Relaxed structures from a DFT study of these cases, among others:
- the reaction Hf(OCH3)* + F* + CH3OH(g) → Hf(OCH3)2* + HF(g) at a top Hf atom (originally bonded to 6 F) on HfF4(-111)
- the reaction Hf(OCH3)2* + 2 F* → Hf vacancy + HfF2(OCH3)2(g) at a top Hf atom (originally bonded to 6 F) on HfF4(-111)
- the reaction Hf* + 4 F* → Hf vacancy + HfF4(g) at a top Hf atom (originally bonded to 6 F) on HfF4(-111)
- the reaction Hf* + 4 F* + 2 CH3OH(g) → Hf vacancy + HfF2(OCH3)2(g) + 2 HF(g) at a top Hf atom (originally bonded to 6 F) on HfF4(-111)
- the etch reaction HfF4(s) + 2 CH3OH(g) → HfF2(OCH3)2(g) + 2 HF(g) of bulk HfF4 (C2/c)
- the reaction Hf(OCH3)* + F* + Si(CH3)3(OCH3)(g) → Hf(OCH3)2* + SiF(CH3)3(g) at a top Hf atom (originally bonded to 6 F) on HfF4(-111)
- the reaction Hf* + 4 F* + 2 Si(CH3)3(OCH3)(g) → Hf vacancy + HfF2(OCH3)2(g) + 2 SiF(CH3)3(g) at a top Hf atom (originally bonded to 6 F) on HfF4(-111)
- a top Hf atom (originally bonded to 6 F) carrying 1 OCH3 (the surface has 1 F fewer) on HfF4(-111)

They can include metastable forms and reference structures, such as a clean host or a free molecule. Learned potentials proposed many of the starting structures, and made any amorphous part.

A slab (C2F154H6Hf39O2), relaxed in r2SCAN+rVV10 with the first 69 atoms held:
203
Lattice="12.5099 0 0 -5.5877 14.193 0 0 0 35" pbc="T T F"
F 2.806 2.562 6
F 9.289 7.303 6.003
F 3.25 12.025 6.001
F 7.399 2.317 6.46
F 1.357 7.042 6.458
F 7.832 11.774 6.458
F 9.179 4.508 6.99
F 3.135 9.234 7.002
F -2.896 13.965 7
Hf 2.873 1.562 7.592
Hf 9.352 6.297 7.591
Hf 3.318 11.026 7.593
F 4.962 1.694 7.654
F -1.068 6.424 7.657
F 5.406 11.157 7.656
F 10.967 2.08 7.878
F 4.935 6.812 7.878
F -1.099 11.543 7.879
F 0.926 1.595 8.066
F 7.404 6.326 8.066
F 1.37 11.058 8.068
Hf 6.797 2.468 8.224
Hf 0.766 7.2 8.225
Hf 7.242 11.93 8.226
F 5.95 4.295 8.403
F -0.084 9.026 8.404
F 6.392 13.757 8.407
F 2.838 3.26 8.813
F 9.318 7.992 8.816
F 3.283 12.723 8.813
F 7.476 0.687 8.967
F 1.449 5.42 8.967
F 7.925 10.15 8.967
F 8.323 3.148 9.326
F 2.291 7.88 9.329
F -3.742 12.61 9.329
F 3.163 0.768 9.55
Hf 11.789 1.54 9.489
F 9.638 5.498 9.549
Hf 5.758 6.271 9.489
Hf -0.275 11.001 9.49
F 3.607 10.232 9.551
F 9.937 0.584 9.859
F 3.909 5.311 9.859
F -2.126 10.045 9.86
F 5.786 2.323 10.029
F 0.604 3.093 10.028
F -0.245 7.053 10.029
F 7.082 7.824 10.027
F 6.231 11.78 10.029
F 1.05 12.554 10.03
F 10.603 3.17 10.136
F 4.571 7.9 10.135
F -1.461 12.632 10.136
F 0.861 0.434 10.394
F 7.336 5.162 10.395
F 1.303 9.893 10.395
Hf 2.266 4.192 10.596
Hf 8.743 8.924 10.597
Hf 2.71 13.655 10.597
F 3.833 2.986 11.087
Hf 9.09 4.203 11.057
F -2.197 7.72 11.088
Hf 3.058 8.934 11.057
F 4.281 12.452 11.087
Hf -2.975 13.665 11.057
F 6.87 0.623 11.476
F 0.838 5.354 11.476
F 7.316 10.086 11.477
F 11.544 1.486 11.617
F 5.513 6.22 11.618
F -0.524 10.947 11.617
F 4.4 0.502 11.702
F -1.633 5.231 11.697
F 4.844 9.963 11.699
F 7.499 3.022 11.784
F 1.465 7.754 11.785
F -4.568 12.489 11.783
Hf 5.533 2.192 12.04
Hf -0.5 6.922 12.04
Hf 5.977 11.654 12.041
F 9.228 0.402 12.241
F 3.198 5.131 12.238
F -2.837 9.862 12.242
F 1.703 3.049 12.299
F 8.182 7.779 12.3
F 2.152 12.506 12.293
F 9.873 3.012 12.584
F 8.554 5.346 12.649
F 3.837 7.741 12.581
F 2.523 10.078 12.649
F -2.195 12.472 12.585
F 2.078 0.618 12.65
F 5.467 4.085 12.849
F -0.568 8.815 12.852
F 5.909 13.548 12.855
F 3.924 2.249 13.425
F -2.108 6.972 13.421
F 4.37 11.706 13.428
Hf 10.634 1.262 13.453
Hf 4.603 5.994 13.452
Hf -1.432 10.721 13.455
F 0.117 1.55 13.845
F 6.299 1.585 13.821
F 0.27 6.32 13.822
F 6.596 6.279 13.845
F 0.561 11.014 13.841
F 6.755 11.043 13.807
Hf 2.056 2.114 14.174
Hf 8.534 6.84 14.175
Hf 2.5 11.572 14.175
F 8.715 1.541 14.317
F 2.686 6.263 14.315
F -3.342 10.997 14.325
F 1.405 4.043 14.52
F 7.884 8.769 14.528
F 1.851 13.505 14.505
F 10.745 2.78 14.938
F 4.707 7.508 14.931
F -1.32 12.242 14.938
F 2.692 0.237 14.991
F 9.175 4.965 14.989
F 3.109 9.697 14.995
F 10.741 0.119 15.17
F 4.722 4.841 15.168
F -1.304 9.573 15.169
Hf 7.218 1.139 15.642
Hf 1.187 5.878 15.642
Hf 7.651 10.602 15.642
F 3.466 2.509 15.74
F -2.567 7.245 15.729
F 5.743 9.653 15.728
F 3.906 11.963 15.744
F 5.338 0.167 15.781
F -0.703 4.909 15.779
F 1.035 2.091 16.011
F 7.515 6.814 16.011
F 1.466 11.563 16.009
F 6.019 2.723 16.114
F -0.022 7.453 16.118
F 6.476 12.206 16.077
F 2.672 4.75 16.449
F 3.092 14.19 16.449
F 8.62 2.576 16.547
Hf 10.107 3.959 16.515
F 2.571 7.322 16.539
Hf 4.078 8.697 16.512
F -3.348 9.494 16.457
Hf -1.963 13.416 16.509
F -3.453 12.046 16.558
Hf 4.385 3.827 17.117
Hf -1.658 8.546 17.123
Hf 4.829 13.281 17.117
F 12.147 0.208 17.347
F 6.111 4.933 17.35
F 11.399 2.609 17.438
F 5.353 7.323 17.417
F 0.071 9.662 17.355
F -0.685 12.059 17.443
F 2.099 0.235 17.465
F 8.585 4.962 17.458
F 2.536 9.701 17.472
F 0.851 5.606 17.641
F 7.281 10.302 17.599
F 6.881 0.897 17.653
F 4.366 0.181 18.129
Hf 0.786 1.805 18.058
F 2.604 2.711 18.083
F -1.658 4.91 18.146
Hf 7.264 6.547 18.064
F 9.11 7.428 18.073
F 4.817 9.631 18.12
Hf 1.225 11.266 18.055
F 3.029 12.179 18.091
F 9.969 0.261 18.547
F 5.177 2.584 18.639
F 3.941 4.969 18.57
F -0.836 7.312 18.636
F -2.083 9.685 18.592
F 5.607 12.049 18.574
F 0.418 3.579 19.228
F 6.913 8.278 19.195
F 0.845 13.045 19.216
Hf 5.882 0.824 19.472
Hf -0.134 5.555 19.474
Hf 6.348 10.295 19.499
F 0.768 0.926 19.72
F 7.236 5.636 19.705
F 1.185 10.41 19.732
O 7.843 11.094 20.304
H -3.568 12.826 20.289
F 7.342 1.512 20.432
F 1.35 6.293 20.366
H -2.634 11.305 20.393
C -3.539 11.821 20.719
F 4.617 0.546 20.845
F -1.357 5.35 20.891
O 5.095 10.067 20.886
H 3.241 9.201 21.117
C 3.966 9.797 21.676
H -3.533 11.912 21.807
H 3.493 10.736 21.974
H 4.266 9.251 22.572

A slab (C2F154H6Hf39O2), relaxed in r2SCAN+rVV10 with the first 69 atoms held:
203
Lattice="12.5099 0 0 -5.5877 14.193 0 0 0 35" pbc="T T F"
F 2.806 2.562 6
F 9.289 7.303 6.003
F 3.25 12.025 6.001
F 7.399 2.317 6.46
F 1.357 7.042 6.458
F 7.832 11.774 6.458
F 9.179 4.508 6.99
F 3.135 9.234 7.002
F -2.896 13.965 7
Hf 2.873 1.562 7.592
Hf 9.352 6.297 7.591
Hf 3.318 11.026 7.593
F 4.962 1.694 7.654
F -1.068 6.424 7.657
F 5.406 11.157 7.656
F 10.967 2.08 7.878
F 4.935 6.812 7.878
F -1.099 11.543 7.879
F 0.926 1.595 8.066
F 7.404 6.326 8.066
F 1.37 11.058 8.068
Hf 6.797 2.468 8.224
Hf 0.766 7.2 8.225
Hf 7.242 11.93 8.226
F 5.95 4.295 8.403
F -0.084 9.026 8.404
F 6.392 13.757 8.407
F 2.838 3.26 8.813
F 9.318 7.992 8.816
F 3.283 12.723 8.813
F 7.476 0.687 8.967
F 1.449 5.42 8.967
F 7.925 10.15 8.967
F 8.323 3.148 9.326
F 2.291 7.88 9.329
F -3.742 12.61 9.329
F 3.163 0.768 9.55
Hf 11.789 1.54 9.489
F 9.638 5.498 9.549
Hf 5.758 6.271 9.489
Hf -0.275 11.001 9.49
F 3.607 10.232 9.551
F 9.937 0.584 9.859
F 3.909 5.311 9.859
F -2.126 10.045 9.86
F 5.786 2.323 10.029
F 0.604 3.093 10.028
F -0.245 7.053 10.029
F 7.082 7.824 10.027
F 6.231 11.78 10.029
F 1.05 12.554 10.03
F 10.603 3.17 10.136
F 4.571 7.9 10.135
F -1.461 12.632 10.136
F 0.861 0.434 10.394
F 7.336 5.162 10.395
F 1.303 9.893 10.395
Hf 2.266 4.192 10.596
Hf 8.743 8.924 10.597
Hf 2.71 13.655 10.597
F 3.833 2.986 11.087
Hf 9.09 4.203 11.057
F -2.197 7.72 11.088
Hf 3.058 8.934 11.057
F 4.281 12.452 11.087
Hf -2.975 13.665 11.057
F 6.87 0.623 11.476
F 0.838 5.354 11.476
F 7.316 10.086 11.477
F 11.544 1.487 11.617
F 5.513 6.221 11.618
F -0.524 10.947 11.617
F 4.4 0.502 11.702
F -1.632 5.232 11.697
F 4.844 9.964 11.7
F 7.5 3.021 11.784
F 1.465 7.754 11.785
F -4.568 12.489 11.782
Hf 5.533 2.191 12.04
Hf -0.5 6.922 12.04
Hf 5.977 11.654 12.041
F 9.228 0.402 12.24
F 3.198 5.131 12.238
F -2.837 9.861 12.242
F 1.704 3.049 12.3
F 8.181 7.778 12.299
F 2.152 12.507 12.294
F 2.079 0.619 12.65
F 9.873 3.013 12.584
F 8.554 5.346 12.649
F 3.837 7.741 12.582
F 2.523 10.079 12.648
F -2.195 12.472 12.585
F 5.467 4.085 12.847
F -0.568 8.814 12.853
F 5.909 13.548 12.854
F 3.925 2.249 13.426
F -2.108 6.973 13.421
F 4.37 11.707 13.428
Hf 10.634 1.262 13.453
Hf 4.603 5.994 13.452
Hf -1.432 10.72 13.455
F 0.118 1.552 13.844
F 6.3 1.586 13.821
F 0.27 6.32 13.822
F 6.596 6.278 13.845
F 0.562 11.014 13.84
F 6.755 11.046 13.808
Hf 2.056 2.114 14.174
Hf 8.534 6.841 14.174
Hf 2.5 11.572 14.175
F 8.715 1.541 14.317
F 2.685 6.264 14.315
F -3.341 10.995 14.326
F 1.405 4.043 14.521
F 7.884 8.769 14.525
F 1.848 13.505 14.507
F 10.744 2.78 14.939
F 4.707 7.507 14.931
F -1.32 12.243 14.937
F 2.69 0.236 14.99
F 9.174 4.965 14.988
F 3.11 9.697 14.995
F 10.744 0.118 15.168
F 4.722 4.84 15.166
F -1.303 9.573 15.171
Hf 7.218 1.138 15.642
Hf 1.187 5.878 15.642
Hf 7.651 10.601 15.644
F 3.466 2.508 15.741
F -2.567 7.244 15.728
F 5.745 9.651 15.728
F 3.905 11.963 15.744
F 5.334 0.17 15.78
F -0.704 4.909 15.779
F 1.034 2.091 16.011
F 7.515 6.816 16.011
F 1.465 11.561 16.009
F 6.019 2.722 16.116
F -0.023 7.452 16.118
F 6.474 12.205 16.08
F 8.685 0.001 16.446
F 2.674 4.751 16.45
F 8.619 2.577 16.547
Hf 10.107 3.959 16.515
F 2.57 7.321 16.539
Hf 4.078 8.696 16.513
F -3.35 9.49 16.455
Hf -1.964 13.417 16.508
F -3.453 12.046 16.557
Hf 4.386 3.827 17.117
Hf -1.658 8.545 17.122
Hf 4.829 13.281 17.118
F 12.147 0.207 17.347
F 6.112 4.933 17.348
F 11.399 2.607 17.438
F 5.353 7.323 17.418
F 0.073 9.659 17.358
F -0.686 12.058 17.441
F 2.099 0.236 17.465
F 8.585 4.963 17.457
F 2.537 9.702 17.472
F 0.851 5.605 17.641
F 7.284 10.304 17.6
F 6.881 0.89 17.651
F 4.365 0.178 18.131
Hf 0.785 1.805 18.058
F 2.602 2.712 18.085
F -1.658 4.909 18.146
Hf 7.266 6.547 18.063
F 9.113 7.426 18.072
F 4.818 9.635 18.117
Hf 1.224 11.265 18.054
F 3.026 12.182 18.089
F 9.97 0.262 18.546
F 5.175 2.58 18.638
F 3.943 4.969 18.571
F -0.835 7.312 18.637
F -2.084 9.688 18.588
F 5.599 12.048 18.58
F 0.416 3.579 19.229
F 6.918 8.279 19.19
F 0.845 13.044 19.217
Hf 5.883 0.821 19.471
Hf -0.133 5.555 19.474
Hf 6.345 10.293 19.501
F 0.766 0.927 19.721
F 7.236 5.634 19.703
F 1.184 10.418 19.736
H -2.661 11.47 20.186
O 7.839 11.099 20.3
F 7.341 1.526 20.422
F 1.352 6.286 20.368
H -3.697 12.888 20.534
C -3.544 11.823 20.725
F 4.63 0.534 20.854
F -1.356 5.353 20.892
O 5.121 10.018 20.902
H 3.139 9.643 21.292
C 4.098 9.699 21.81
H -3.39 11.676 21.795
H 4.309 8.733 22.274
H 4.044 10.462 22.588

A slab (C2F154H6Hf39O2), relaxed in r2SCAN+rVV10 with the first 69 atoms held:
203
Lattice="12.5099 0 0 -5.5877 14.193 0 0 0 35" pbc="T T F"
F 2.806 2.562 6
F 9.289 7.303 6.003
F 3.25 12.025 6.001
F 7.399 2.317 6.46
F 1.357 7.042 6.458
F 7.832 11.774 6.458
F 9.179 4.508 6.99
F 3.135 9.234 7.002
F -2.896 13.965 7
Hf 2.873 1.562 7.592
Hf 9.352 6.297 7.591
Hf 3.318 11.026 7.593
F 4.962 1.694 7.654
F -1.068 6.424 7.657
F 5.406 11.157 7.656
F 10.967 2.08 7.878
F 4.935 6.812 7.878
F -1.099 11.543 7.879
F 0.926 1.595 8.066
F 7.404 6.326 8.066
F 1.37 11.058 8.068
Hf 6.797 2.468 8.224
Hf 0.766 7.2 8.225
Hf 7.242 11.93 8.226
F 5.95 4.295 8.403
F -0.084 9.026 8.404
F 6.392 13.757 8.407
F 2.838 3.26 8.813
F 9.318 7.992 8.816
F 3.283 12.723 8.813
F 7.476 0.687 8.967
F 1.449 5.42 8.967
F 7.925 10.15 8.967
F 8.323 3.148 9.326
F 2.291 7.88 9.329
F -3.742 12.61 9.329
F 3.163 0.768 9.55
Hf 11.789 1.54 9.489
F 9.638 5.498 9.549
Hf 5.758 6.271 9.489
Hf -0.275 11.001 9.49
F 3.607 10.232 9.551
F 9.937 0.584 9.859
F 3.909 5.311 9.859
F -2.126 10.045 9.86
F 5.786 2.323 10.029
F 0.604 3.093 10.028
F -0.245 7.053 10.029
F 7.082 7.824 10.027
F 6.231 11.78 10.029
F 1.05 12.554 10.03
F 10.603 3.17 10.136
F 4.571 7.9 10.135
F -1.461 12.632 10.136
F 0.861 0.434 10.394
F 7.336 5.162 10.395
F 1.303 9.893 10.395
Hf 2.266 4.192 10.596
Hf 8.743 8.924 10.597
Hf 2.71 13.655 10.597
F 3.833 2.986 11.087
Hf 9.09 4.203 11.057
F -2.197 7.72 11.088
Hf 3.058 8.934 11.057
F 4.281 12.452 11.087
Hf -2.975 13.665 11.057
F 6.87 0.623 11.476
F 0.838 5.354 11.476
F 7.316 10.086 11.477
F 11.545 1.487 11.617
F 5.515 6.227 11.619
F -0.523 10.952 11.615
F 4.399 0.503 11.702
F -1.634 5.232 11.699
F 4.845 9.965 11.698
F 7.503 3.02 11.783
F 1.473 7.749 11.784
F -4.566 12.488 11.782
Hf 5.534 2.193 12.04
Hf -0.499 6.922 12.04
Hf 5.976 11.654 12.039
F 9.229 0.402 12.239
F 3.198 5.136 12.238
F -2.836 9.864 12.24
F 1.704 3.05 12.3
F 8.18 7.788 12.31
F 2.153 12.506 12.293
F 2.081 0.62 12.65
F 9.873 3.012 12.584
F 8.55 5.353 12.644
F 3.845 7.75 12.59
F 2.523 10.08 12.648
F -2.193 12.476 12.588
F 5.471 4.089 12.835
F -0.56 8.817 12.834
F 5.91 13.546 12.851
F 3.926 2.254 13.429
F -2.108 6.981 13.419
F 4.371 11.705 13.43
Hf 10.635 1.261 13.452
Hf 4.602 5.998 13.451
Hf -1.43 10.721 13.451
F 0.12 1.545 13.844
F 6.3 1.585 13.821
F 0.267 6.317 13.823
F 0.561 11.022 13.837
F 6.757 11.043 13.806
F 6.594 6.28 13.855
Hf 2.058 2.113 14.176
Hf 8.536 6.838 14.177
Hf 2.499 11.572 14.177
F 8.717 1.539 14.316
F 2.681 6.276 14.315
F -3.343 10.997 14.323
F 1.41 4.043 14.521
F 7.871 8.771 14.544
F 1.859 13.508 14.503
F 10.75 2.776 14.933
F -1.327 12.233 14.949
F 2.688 0.232 14.991
F 9.188 4.967 14.97
F 4.704 7.497 14.956
F 3.086 9.69 14.998
F 4.702 4.82 15.139
F -1.293 9.558 15.144
F 10.741 0.106 15.164
Hf 7.22 1.136 15.642
Hf 1.189 5.875 15.642
Hf 7.653 10.593 15.634
F 3.464 2.501 15.749
F -2.559 7.251 15.725
F 5.693 9.689 15.715
F 3.904 11.954 15.747
F 5.338 0.16 15.781
F -0.7 4.908 15.777
F 1.031 2.09 16.01
F 7.532 6.825 16.019
F 1.458 11.579 16.009
F 6.022 2.723 16.111
F -0.009 7.455 16.117
F 6.488 12.191 16.088
F 2.676 4.753 16.449
F 8.622 2.57 16.54
Hf 10.106 3.958 16.508
Hf 4.07 8.708 16.521
F -3.311 9.523 16.452
Hf -1.969 13.417 16.512
F 3.097 14.191 16.454
F 2.583 7.318 16.556
F -3.467 12.043 16.57
Hf 4.392 3.832 17.11
Hf -1.644 8.544 17.116
Hf 4.83 13.272 17.116
F 12.145 0.202 17.339
F 6.086 4.972 17.293
F 0.062 9.681 17.331
F 11.393 2.602 17.434
F 8.586 4.959 17.422
F 5.417 7.391 17.43
F 2.094 0.234 17.469
F 2.529 9.716 17.465
F -0.7 12.064 17.458
F 0.85 5.595 17.643
F 7.243 10.15 17.562
F 6.882 0.9 17.652
F 4.365 0.195 18.121
Hf 0.777 1.806 18.057
F 2.584 2.717 18.09
F -1.661 4.906 18.14
Hf 7.271 6.56 18.072
F 9.136 7.412 18.071
Hf 1.22 11.278 18.058
F 3.027 12.182 18.094
F 4.782 9.599 18.186
F 5.612 11.992 18.529
F 9.983 0.236 18.56
F 5.177 2.593 18.631
F 3.95 4.969 18.569
F -0.81 7.312 18.627
F -2.079 9.644 18.617
F 0.389 3.568 19.242
F 0.845 13.059 19.216
Hf 5.88 0.836 19.47
Hf -0.139 5.55 19.473
O 6.975 8.197 19.452
Hf 6.365 10.243 19.478
F 7.252 5.481 19.619
F 0.751 0.92 19.717
F 1.127 10.406 19.718
H -2.667 11.568 19.944
O 7.857 11.134 20.177
H -3.749 12.976 20.193
F 7.328 1.549 20.43
F 1.353 6.226 20.393
C -3.542 11.944 20.479
H 8.746 8.115 20.568
C 7.67 8.037 20.728
F 4.607 0.554 20.835
F -1.417 5.438 20.857
F 5.159 10.154 20.942
H 7.406 7.076 21.161
H 7.352 8.823 21.42
H -3.344 11.911 21.552

A slab (C2F154H6Hf39O2), relaxed in r2SCAN+rVV10 with the first 69 atoms held:
203
Lattice="12.5099 0 0 -5.5877 14.193 0 0 0 35" pbc="T T F"
F 2.806 2.562 6
F 9.289 7.303 6.003
F 3.25 12.025 6.001
F 7.399 2.317 6.46
F 1.357 7.042 6.458
F 7.832 11.774 6.458
F 9.179 4.508 6.99
F 3.135 9.234 7.002
F -2.896 13.965 7
Hf 2.873 1.562 7.592
Hf 9.352 6.297 7.591
Hf 3.318 11.026 7.593
F 4.962 1.694 7.654
F -1.068 6.424 7.657
F 5.406 11.157 7.656
F 10.967 2.08 7.878
F 4.935 6.812 7.878
F -1.099 11.543 7.879
F 0.926 1.595 8.066
F 7.404 6.326 8.066
F 1.37 11.058 8.068
Hf 6.797 2.468 8.224
Hf 0.766 7.2 8.225
Hf 7.242 11.93 8.226
F 5.95 4.295 8.403
F -0.084 9.026 8.404
F 6.392 13.757 8.407
F 2.838 3.26 8.813
F 9.318 7.992 8.816
F 3.283 12.723 8.813
F 7.476 0.687 8.967
F 1.449 5.42 8.967
F 7.925 10.15 8.967
F 8.323 3.148 9.326
F 2.291 7.88 9.329
F -3.742 12.61 9.329
F 3.163 0.768 9.55
Hf 11.789 1.54 9.489
F 9.638 5.498 9.549
Hf 5.758 6.271 9.489
Hf -0.275 11.001 9.49
F 3.607 10.232 9.551
F 9.937 0.584 9.859
F 3.909 5.311 9.859
F -2.126 10.045 9.86
F 5.786 2.323 10.029
F 0.604 3.093 10.028
F -0.245 7.053 10.029
F 7.082 7.824 10.027
F 6.231 11.78 10.029
F 1.05 12.554 10.03
F 10.603 3.17 10.136
F 4.571 7.9 10.135
F -1.461 12.632 10.136
F 0.861 0.434 10.394
F 7.336 5.162 10.395
F 1.303 9.893 10.395
Hf 2.266 4.192 10.596
Hf 8.743 8.924 10.597
Hf 2.71 13.655 10.597
F 3.833 2.986 11.087
Hf 9.09 4.203 11.057
F -2.197 7.72 11.088
Hf 3.058 8.934 11.057
F 4.281 12.452 11.087
Hf -2.975 13.665 11.057
F 6.87 0.623 11.476
F 0.838 5.354 11.476
F 7.316 10.086 11.477
F 11.543 1.486 11.616
F 5.512 6.222 11.618
F -0.523 10.945 11.621
F 4.399 0.501 11.702
F -1.632 5.231 11.696
F 4.844 9.965 11.704
F 7.497 3.023 11.783
F 1.463 7.757 11.785
F -4.566 12.486 11.782
Hf 5.534 2.192 12.04
Hf -0.5 6.921 12.04
Hf 5.976 11.656 12.04
F 9.228 0.396 12.242
F 3.197 5.132 12.238
F -2.838 9.86 12.244
F 1.702 3.051 12.299
F 8.179 7.772 12.288
F 2.151 12.493 12.284
F 2.078 0.619 12.649
F 9.869 3.009 12.58
F 8.552 5.347 12.647
F 3.837 7.741 12.582
F -2.195 12.47 12.584
F 2.526 10.076 12.652
F 5.466 4.087 12.846
F 5.914 13.548 12.848
F -0.572 8.812 12.863
F 3.923 2.251 13.423
F -2.109 6.968 13.417
F 4.368 11.716 13.432
Hf 10.633 1.257 13.455
Hf 4.601 5.995 13.452
Hf -1.432 10.72 13.456
F 0.118 1.551 13.842
F 6.296 1.589 13.823
F 0.272 6.321 13.821
F 6.593 6.282 13.846
F 6.751 11.069 13.823
F 0.563 10.992 13.851
Hf 2.056 2.115 14.17
Hf 8.531 6.846 14.167
Hf 2.499 11.574 14.176
F 8.712 1.538 14.311
F 2.685 6.263 14.316
F -3.344 11.003 14.327
F 1.405 4.043 14.525
F 7.909 8.783 14.498
F 1.823 13.498 14.473
F 10.743 2.784 14.928
F 4.703 7.509 14.937
F -1.313 12.244 14.934
F 2.694 0.238 14.987
F 9.164 4.968 14.986
F 3.121 9.694 14.995
F 10.736 0.115 15.162
F 4.72 4.836 15.162
F -1.341 9.576 15.184
Hf 7.223 1.13 15.639
Hf 1.184 5.88 15.643
Hf 7.655 10.607 15.644
F 3.465 2.51 15.737
F -2.571 7.244 15.72
F 5.796 9.612 15.744
F 5.338 0.168 15.781
F -0.71 4.914 15.77
F 3.914 11.934 15.761
F 1.038 2.083 16.006
F 7.508 6.844 16.006
F 1.47 11.566 16.012
F 6.024 2.72 16.121
F -0.031 7.453 16.115
F 6.437 12.191 16.128
F 3.061 14.13 16.407
F 8.631 2.557 16.543
Hf 10.102 3.957 16.506
F 2.677 4.76 16.453
F 2.562 7.334 16.537
Hf 4.078 8.701 16.518
F -3.402 9.46 16.484
F -3.449 12.05 16.54
Hf -1.96 13.422 16.504
Hf 4.387 3.825 17.113
Hf -1.668 8.534 17.124
Hf 4.818 13.258 17.148
F 6.102 4.952 17.336
F 0.064 9.658 17.348
F 12.144 0.209 17.352
F 11.419 2.624 17.42
F 8.568 4.952 17.444
F 5.321 7.33 17.439
F -0.695 12.056 17.442
F 2.1 0.23 17.468
F 2.54 9.708 17.486
F 0.842 5.598 17.638
F 7.306 10.438 17.635
F 6.893 0.893 17.654
Hf 0.784 1.805 18.047
F 4.371 0.184 18.126
F 2.605 2.703 18.079
F -1.67 4.913 18.135
Hf 7.265 6.551 18.052
F 9.138 7.393 18.071
F 4.846 9.718 18.069
Hf 1.209 11.259 18.057
F 3.008 12.205 18.108
F 9.918 0.412 18.416
F 5.193 2.588 18.637
F 3.943 4.946 18.58
F -0.823 7.316 18.635
F -2.092 9.686 18.583
O 5.561 12.207 18.864
F 6.944 8.326 19.091
F 0.411 3.571 19.227
F 0.826 13.043 19.221
Hf 5.887 0.829 19.467
Hf -0.143 5.549 19.472
Hf 6.36 10.334 19.488
F 0.735 0.924 19.718
F 7.228 5.661 19.703
F 1.152 10.414 19.733
C 5.262 12.819 20.158
H 5.757 13.783 20.224
H 4.186 12.919 20.278
F 7.378 1.455 20.428
F 1.344 6.242 20.383
O 7.855 10.96 20.428
H -2.615 11.116 20.455
F 4.613 0.59 20.841
F 5.131 9.791 20.834
H -3.512 12.62 20.811
F -1.387 5.345 20.871
C -3.487 11.537 20.958
H 5.642 12.182 20.965
H -3.424 11.324 22.027
